Simulation summary

## amorphous ZrF$_4$, ligand transfer F* + AlCl(CH3)2 → Cl* + AlF(CH3)2, which hands Cl to a top Zr atom (originally bonded to 6 F), simulation cell with a 1.39 nm² cross-section parallel to the surface
RPBE//r²SCAN+rVV10 results
remark: not checked against measurements; one site of one small amorphous model
E(most strongly bound state found) − E(separated reactants): -0.40 eV
ΔE$_{reaction}$, most strongly bound state found to noninteracting products: 0.53 eV

## ZnF$_2$(110) surface, ligand transfer F* + SiCl2(CH3)2 → Cl* + SiFCl(CH3)2, which hands Cl to a top Zn atom (originally bonded to 5 F), simulation cell with a 1.65 nm² cross-section parallel to the surface
RPBE//r²SCAN+rVV10 results
remark: not checked against measurements
E(most strongly bound state found) − E(separated reactants): -0.46 eV
ΔE$_{reaction}$, most strongly bound state found to noninteracting products: -0.03 eV

## fluorinated β-Ga$_2$O$_3$(010) with 11.6 F/nm², ligand transfer F* + PCl3 → Cl* + PFCl2, which hands Cl to a top Ga atom (originally bonded to 3 F and 2 O), simulation cell with a 1.37 nm² cross-section parallel to the surface
rev-vdW-DF2//r²SCAN+rVV10 results
remark: not checked against measurements; the surface is metastable, as it has a lower form
E(most strongly bound state found) − E(separated reactants): -1.16 eV
ΔE$_{reaction}$, most strongly bound state found to noninteracting products: 0.53 eV